{"formula": "aqueous cleavage of the Si-N bond of SiCl(OH)2-NHSiH3 (a cluster model of nitride with leftover Cl) by HF with H3PO4", "case": "3 more waters included explicitly, 1 mol dm⁻³ etchant with its components already associated, proceeds associatively", "xc": "r2SCAN-D4/SMD//B3LYP-D4", "remark": "this method missed its lab check", "relative Gibbs energy of the pre-reactive complex (25 °C, separated reactants as zero) [kJ mol⁻¹]": 9.3, "Gibbs energy change from the separated reactants to the first intermediate (adduct) at 25 °C [kJ mol⁻¹]": 42.4, "Gibbs free energy change from the separated reactants to the second intermediate, an adduct, at 25 °C [kJ mol⁻¹]": 15.0, "G(TS3) − G(separated reactants) at 25 °C for forming the Si–F bond with 2 H transfers [kJ mol⁻¹]": 44.5, "Gibbs energy ΔG at 25 °C of the third intermediate (an adduct) referenced to infinitely separated reactants [kJ mol⁻¹]": -20.9, "Gibbs free energy of the fourth transition state (Si-O bond cleavage) relative to the separated reactants at 25 °C [kJ mol⁻¹]": 25.2}
{"formula": "Si-O hydrolysis step in acidic wet etching of SiGe (modeled by the Si(GeH₃)₃-OH cluster) with aqueous H₃O⁺", "case": "3 additional explicit H₂O, etchant at 1 mol L⁻¹, associative reaction path", "xc": "ωB97M-V/SMD//B3LYP-D4", "remark": "this method missed its lab check; probably too high, as the hydronium must stay beside the bond", "relative Gibbs energy of the pre-reactive complex (25 °C, separated reactants as zero) [kJ mol⁻¹]": 31.8, "relative Gibbs energy of the intermediate adduct (25 °C, separated reactants taken as zero) [kJ mol⁻¹]": 61.8, "free energy of the product complex with respect to the isolated reactants at 25 °C [kJ mol⁻¹]": 27.5}
{"formula": "aqueous-phase reaction in which the HO₂⁻ anion oxidizes the Si-H bond of a Si(SiH₃)₃-H cluster used to model silicon", "case": "+1 explicit H2O, [etchant] = 1 M, multi-step oxidation mechanism", "xc": "DLPNO-CCSD(T)/CBS//B3LYP-D4 plus ωB97M-V/SMD solvation", "remark": "this method missed its lab check; with so few waters the separated reactants lie too high, so the etchant seems too reactive", "relative Gibbs energy of the pre-reactive complex (25 °C, separated reactants as zero) [kJ mol⁻¹]": 32.9, "relative Gibbs energy of the intermediate adduct (25 °C, separated reactants taken as zero) [kJ mol⁻¹]": 17.3, "ΔG‡ of TS2 measured from the separated reactants at 25 °C (H–O formation with Si–H and O–O scission) [kJ mol⁻¹]": 69.6, "free energy of the product complex with respect to the isolated reactants at 25 °C [kJ mol⁻¹]": -419.6}
{"formula": "the aqueous oxidation of the Si-Si bond of SiH(SiH3)2-SiH3 (a cluster model of silicon) by H2O2", "case": "no further explicit waters, etchant at 1 mol/L, one-step oxidation", "xc": "PBE0-D3(BJ)/SMD//B3LYP-D4", "remark": "this method missed its lab check", "relative Gibbs energy of the pre-reactive complex (25 °C, separated reactants as zero) [kJ mol⁻¹]": 23.0, "GTS − G_reactants (separated reactants) for making 2 Si-O bonds and breaking Si-Si and O-O, at 25 °C [kJ mol⁻¹]": 164.8, "free energy of the product complex with respect to the isolated reactants at 25 °C [kJ mol⁻¹]": -438.9}
{"formula": "aqueous cleavage of the Si-O bond of Si(CH=CH2)(CH3)2-OSiH3 (a cluster model of a silylated oxide or low-k film) by acid hydrolysis with H3O⁺", "case": "3 additional explicit water molecules, 1 M etchant, direct pathway without adduct formation", "xc": "r2SCAN-D4/SMD//B3LYP-D4", "remark": "this method missed its lab check; probably too high, as the hydronium must stay beside the bond", "relative Gibbs energy of the pre-reactive complex (25 °C, separated reactants as zero) [kJ mol⁻¹]": 30.5, "Gibbs free energy of the TS relative to separated reactants, Si-O formation with Si-O cleavage and H transfer, at 25 °C [kJ mol⁻¹]": 97.7, "free energy of the product complex with respect to the isolated reactants at 25 °C [kJ mol⁻¹]": 41.6}
{"formula": "aqueous cleavage of the Si-O bond of Si(OH)3-OC2H5 (a cluster model of deposited SiO2) by water (helped by H3PO4)", "case": "3 additional explicit H₂O, etchant at 1 mol L⁻¹, associative reaction path", "xc": "ωB97M-V/SMD//B3LYP-D4", "remark": "this method missed its lab check", "relative Gibbs energy of the pre-reactive complex (25 °C, separated reactants as zero) [kJ mol⁻¹]": 25.2, "Gibbs energy change from the separated reactants to the first intermediate (adduct) at 25 °C [kJ mol⁻¹]": 65.7, "Gibbs energy ΔG of transition state 2 (transfer of hydrogen) relative to the infinitely separated reactants at 25 °C [kJ mol⁻¹]": 66.3, "Gibbs free energy change from the separated reactants to the second intermediate, an adduct, at 25 °C [kJ mol⁻¹]": 64.2, "free energy of the product complex with respect to the isolated reactants at 25 °C [kJ mol⁻¹]": 10.2}
{"formula": "reaction of HF with GeH₂(SiH₃)–SiH₃ (model compound for SiGe) that cleaves the Ge–Si linkage in aqueous solution", "case": "2 additional explicit water molecules, 1 M etchant, direct pathway without adduct formation", "xc": "DLPNO-CCSD(T)/CBS//B3LYP-D4 plus ωB97M-V/SMD solvation", "remark": "this method missed its lab check", "relative Gibbs energy of the pre-reactive complex (25 °C, separated reactants as zero) [kJ mol⁻¹]": 32.9, "ΔG(25 °C) for separated reactants → TS (Ge–Si cleavage with Ge–F formation and 3 H transfers) [kJ mol⁻¹]": 212.5, "free energy of the product complex with respect to the isolated reactants at 25 °C [kJ mol⁻¹]": 31.0}
{"formula": "aqueous TaO(OH)₂-OTaO(OH)₂ + HF₂⁻ reaction (Ta–O cleavage, Ta₂O₅ cluster model)", "case": "1 extra explicit water, etchant concentration 1 mol dm⁻³, route on which the metal binds the new group first", "xc": "ωB97M-V/C-PCM//B3LYP-D4", "remark": "this method missed its lab check; includes the metal's uptake of water; the metal may hold too few waters; with so few waters the separated reactants lie too high, so the etchant seems too reactive; forms with a further bridge, which can be much lower, were left out", "relative Gibbs energy of the pre-reactive complex (25 °C, separated reactants as zero) [kJ mol⁻¹]": -30.1, "Gibbs energy of activation Δ‡G for TS1 measured from the isolated reactants (formation of the Ta-F bond, 25 °C) [kJ mol⁻¹]": -32.7, "Gibbs free energy at 25 °C of intermediate Int1 (after the metal binds a new ligand other than water, before bond cleavage) referenced to the infinitely separated reactants [kJ mol⁻¹]": -111.9, "free energy of the second transition state (Ta–F bond formation and hydrogen transfer) with respect to the isolated reactants at 25 °C [kJ mol⁻¹]": -95.7, "relative Gibbs energy ΔG of INT2 (bond uncleaved, incoming non-water group bound to the metal, 25 °C, separated reactants as zero) [kJ mol⁻¹]": -174.8, "ΔG(TS3, Ta–O cleavage) vs. separated reactants at 25 °C [kJ mol⁻¹]": -97.0}
{"formula": "attack of two HF molecules in water that cleaves the Si–O bond of Si(OH)F₂-OSiH₃ (a molecular model of SiO₂)", "case": "3 more waters included explicitly, 1 mol dm⁻³ etchant with its components already associated, proceeds associatively", "xc": "DLPNO-CCSD(T)/CBS//B3LYP-D4 plus ωB97M-V/SMD solvation", "remark": "this method missed its lab check", "relative Gibbs energy of the pre-reactive complex (25 °C, separated reactants as zero) [kJ mol⁻¹]": 28.6}
{"formula": "the aqueous cleavage of the B-O bond of BF2-OSi(OH)3 (a cluster model of borosilicate glass) by OH⁻ with N(CH3)4⁺", "case": "3 further explicit waters, etchant at 1 mol/L, its parts already together, associative path", "xc": "r2SCAN-D4/SMD//B3LYP-D4", "remark": "this method missed its lab check", "relative Gibbs energy of the pre-reactive complex (25 °C, separated reactants as zero) [kJ mol⁻¹]": -33.2, "Gibbs energy change from the separated reactants to the first intermediate (adduct) at 25 °C [kJ mol⁻¹]": -115.5, "free energy at 25 °C of the second activated complex (3 hydrogen transfers) relative to the sum of the individual reactant free energies [kJ mol⁻¹]": -35.5, "Gibbs free energy change from the separated reactants to the second intermediate, an adduct, at 25 °C [kJ mol⁻¹]": -33.1, "ΔG(TS3, B–O cleavage) vs. separated reactants at 25 °C [kJ mol⁻¹]": -29.9, "free energy of the product complex with respect to the isolated reactants at 25 °C [kJ mol⁻¹]": -113.6}
{"formula": "HF₂⁻-mediated Si–O bond scission in aqueous Si(OH)₃-OAl(OH)₂(H₂O) (a molecular model of aluminum silicate)", "case": "3 additional explicit H₂O, etchant at 1 mol L⁻¹, associative reaction path", "xc": "ωB97M-V/C-PCM//B3LYP-D4", "remark": "this method missed its lab check; includes the metal's uptake of water; the metal may hold too few waters; forms with a further bridge, which can be much lower, were left out", "relative Gibbs energy of the pre-reactive complex (25 °C, separated reactants as zero) [kJ mol⁻¹]": -23.4, "Gibbs energy of activation Δ‡G for TS1 measured from the isolated reactants (formation of the Si-F bond, 25 °C) [kJ mol⁻¹]": 13.7, "Gibbs energy change from the separated reactants to the first intermediate (adduct) at 25 °C [kJ mol⁻¹]": 12.5}
{"formula": "silicon nitride wet-etch step in which aqueous F⁻ with NH₄⁺ breaks the Si-N bond of the model cluster Si(NH₂)(OH)₂-N(SiH₃)₂", "case": "3 more waters included explicitly, 1 mol dm⁻³ etchant with its components already associated, proceeds associatively", "xc": "LC-ωPBE-D3(BJ)/SMD//B3LYP-D4", "remark": "this method missed its lab check", "relative Gibbs energy of the pre-reactive complex (25 °C, separated reactants as zero) [kJ mol⁻¹]": 22.9, "Gibbs free energy of the first transition state (Si-F bond formation and H transfer) relative to the separated reactants at 25 °C [kJ mol⁻¹]": 49.2, "Gibbs energy change from the separated reactants to the first intermediate (adduct) at 25 °C [kJ mol⁻¹]": 3.4, "free energy of the second transition state (Si–O bond formation and hydrogen transfer) with respect to the isolated reactants at 25 °C [kJ mol⁻¹]": 47.9, "Gibbs free energy change from the separated reactants to the second intermediate, an adduct, at 25 °C [kJ mol⁻¹]": 18.8, "free energy of the H-transfer transition state TS3 relative to the isolated reactants at 25 °C [kJ mol⁻¹]": 32.9}
{"formula": "F⁻-assisted Si–Ge bond oxidation by H₂O₂ in water for the SiH(GeH₃)(OH)-GeH₃ cluster model of SiGe", "case": "extra explicit H2O: 3, etchant: 1 M and preassociated, oxidation: multistep", "xc": "ωB97M-V/C-PCM//B3LYP-D4", "remark": "this method missed its lab check", "relative Gibbs energy of the pre-reactive complex (25 °C, separated reactants as zero) [kJ mol⁻¹]": 13.4, "Gibbs free energy of the first transition state (Si-O bond formation and H transfer) relative to the separated reactants at 25 °C [kJ mol⁻¹]": 48.0, "relative Gibbs energy of the intermediate adduct (25 °C, separated reactants taken as zero) [kJ mol⁻¹]": 38.3, "relative free energy of TS2 with respect to the isolated reactants (Ge-O formation, Si-Ge and O-O bond cleavage, transfer of 2 H, at 25 °C) [kJ mol⁻¹]": 59.8, "free energy of the product complex with respect to the isolated reactants at 25 °C [kJ mol⁻¹]": -434.1}
{"formula": "H₂O₂ cleavage of the Si–N bond in Si(NHSiH₃)₂(OH)–NHSiH₃ (Si3N4 cluster model) in aqueous solution, without O–O bond scission", "case": "3 additional explicit H₂O, etchant at 1 mol L⁻¹, associative reaction path", "xc": "r2SCAN-D4/SMD//B3LYP-D4", "remark": "this method missed its lab check", "relative Gibbs energy of the pre-reactive complex (25 °C, separated reactants as zero) [kJ mol⁻¹]": 14.8, "Gibbs energy of activation Δ‡G for TS1 measured from the isolated reactants (formation of the Si-O bond, 25 °C) [kJ mol⁻¹]": 83.0, "relative Gibbs energy of the intermediate adduct (25 °C, separated reactants taken as zero) [kJ mol⁻¹]": 32.5, "Gibbs free energy of TS2 (Si–N bond cleavage) relative to the separated reactants at 25 °C [kJ mol⁻¹]": 35.4, "free energy of the product complex with respect to the isolated reactants at 25 °C [kJ mol⁻¹]": -7.7}
{"formula": "reaction of H₃PO₄ with Si(OSiH₃)(OH)₂–OSiH₃ (model compound for SiO₂) that cleaves the Si–O linkage in aqueous solution", "case": "no further explicit waters, etchant at 1 mol/L, associative path", "xc": "ωB97M-V/C-PCM//B3LYP-D4", "remark": "this method missed its lab check", "relative Gibbs energy of the pre-reactive complex (25 °C, separated reactants as zero) [kJ mol⁻¹]": 16.1, "Gibbs free energy of the first transition state (Si-O bond formation and H transfer) relative to the separated reactants at 25 °C [kJ mol⁻¹]": 76.5, "relative Gibbs energy of the intermediate adduct (25 °C, separated reactants taken as zero) [kJ mol⁻¹]": 62.1, "free energy of the product complex with respect to the isolated reactants at 25 °C [kJ mol⁻¹]": 28.3}
{"formula": "aqueous Si–N bond breaking in Si(OH)F₂–NHSiH₃ (model cluster for silicon nitride) by the HO₂⁻ ion without breaking its O–O bond", "case": "3 additional explicit H₂O, etchant at 1 mol L⁻¹, associative reaction path", "xc": "PBE0-D3(BJ)/SMD//B3LYP-D4", "remark": "this method missed its lab check", "relative Gibbs energy of the pre-reactive complex (25 °C, separated reactants as zero) [kJ mol⁻¹]": -31.0, "Gibbs energy of activation Δ‡G for TS1 measured from the isolated reactants (formation of the Si-O bond, 25 °C) [kJ mol⁻¹]": 15.1, "Gibbs energy change from the separated reactants to the first intermediate (adduct) at 25 °C [kJ mol⁻¹]": -29.1, "Gibbs free energy change from the separated reactants to the second intermediate, an adduct, at 25 °C [kJ mol⁻¹]": 1.2, "free energy of the H-transfer transition state TS3 relative to the isolated reactants at 25 °C [kJ mol⁻¹]": 9.4, "Gibbs energy ΔG at 25 °C of the third intermediate (an adduct) referenced to infinitely separated reactants [kJ mol⁻¹]": 11.3}